Calculated properties

compound & symmetry & system & functional & remark & DOS near EF (about ±0.2 eV) [states/eV per atom] \\
\hline
ScPd & - & (110)-oriented film, thickness ≈ 9 Å & mBEEF & - & 0.775 \\
Ti4Mo & P21/m & (010) surface, 4.4 Å film & HSE & - & 0.654 \\
Mg3Pt7 & C2/m & (100) surface, 6.9 Å film & GGA-PBEsol & - & 0.834 \\
orthorhombic Ru5AuGa6(001) surface & #71 & 6.4 Å thick film & r²SCAN & doubtful & 0.847 \\
orthorhombic ScAu3(100) surface & #59 & 4.8 Å thick film & GGA-PBEsol & - & 0.521 \\
SrHfIr2Al & I-4m2 & (100) surface, 4.2 Å film & r²SCAN & - & 0.743 \\
monoclinic TaAu5(100) surface & #12 & 17.9 Å thick film & GGA-PBEsol & - & 0.481 \\
tetragonal SrScAs & #129 & - & MS-B86bl & - & 0.745 \\